DFT results

[r2SCAN meta-GGA] GeHfO8SiSn (Cmmm, no. 65), 2 + 2 superlattice: mean interatomic distance between hafnium and its 6 nearest neighbouring atoms = 2.050 Å
[r2SCAN meta-GGA] HfTiN2 (C2/m): mean interatomic distance between hafnium and its 6 nearest neighbouring atoms = 2.205 Å